Computed values

Formula  Symmetry  Case  Functional  Remark  Cleaving energy [J m-2]
TiS2  P63mc  sheet, 1 layer  optPBE-vdW  -  0.3
monoclinic Mo3W2S9Se  Cm, monoclinic  atomically thin sheet, 2 monolayers  PET-OMat-S+D3(BJ) (machine-learned potential)  -  0.5
TeSe2  R-3m  sheet, 2 layers  HSE06+D3  -  0.2
monoclinic SnTiSSe3  Pm, monoclinic  atomically thin sheet, 2 monolayers  r²SCAN+D3(BJ)  -  0.3
CrPS3Te  C2/m  sheet, 1 layer  r²SCAN+rVV10  -  0.3
tetragonal YbOBr  P4/nmm, tetragonal  atomically thin sheet, 2 monolayers  rVV10  -  0.4
HfSHBr  R3m  sheet, 2 layers  r²SCAN+D3(BJ)  -  0.5
monoclinic vanadium cadmium iodide VCdI4  C2/m, monoclinic  atomically thin sheet, 1 monolayer  MACE-MPA-0+D3(BJ) (machine-learned potential)  -  0.2
Mo5S7SeTe2  Cm  sheet, 1 layer  SevenNet-l3i5+D3(BJ) (machine-learned potential)  -  0.6
tetragonal PH4Br  P4/nmm, tetragonal  atomically thin sheet, 3 monolayers  r²SCAN+D3(BJ)  -  1.0
monoclinic Mo2S3Te  P2/m, monoclinic  atomically thin sheet, 2 monolayers  rVV10  -  0.5
monoclinic WTaS3Se  Pm, monoclinic  atomically thin sheet, 2 monolayers  vdW-DF2  -  0.3
monoclinic MoWS2Te2  P2/m, monoclinic  atomically thin sheet, 1 monolayer  HSE06+D3  -  0.4
LaTe2S  Cmcm  sheet, 2 layers  rVV10  doubtful  0.6
Ge2Si3C5  Imm2  sheet, 1 layer  rVV10  doubtful  0.5
Sc2STe2  Cm  sheet, 2 layers  PET-OMat-S+D3(BJ) (machine-learned potential)  -  0.4
monoclinic niobium tungsten molybdenum sulfide NbW2MoS8  Pm, monoclinic  atomically thin sheet, 2 monolayers  r²SCAN+D3(BJ)  -  0.5
monoclinic calcium mercury bromide Ca2HgBr6  C2/m, monoclinic  atomically thin sheet, 1 monolayer  r²SCAN+D3(BJ)  -  0.2
trigonal Sb2Te3  P-3m1, trigonal  atomically thin sheet, 1 monolayer  r²SCAN+D3(BJ)  -  0.3
triclinic PdSe6I2  P-1, triclinic  atomically thin sheet, 4 monolayers  r²SCAN+D3(BJ)  -  0.4
hexagonal In2TeSe  P6_3mc, hexagonal  atomically thin sheet, 1 monolayer  MACE-MPA-0+D3(BJ) (machine-learned potential)  -  0.3
Ti2PdS6  P-1  sheet, 2 layers  HSE06+D3  -  0.3
monoclinic Ge2PtSe2Te2  C2/m, monoclinic  atomically thin sheet, 2 monolayers  rVV10  -  0.5
rhombohedral cobalt platinum selenide CoPt3Se8  R-3m, rhombohedral  atomically thin sheet, 2 monolayers  rVV10  -  0.5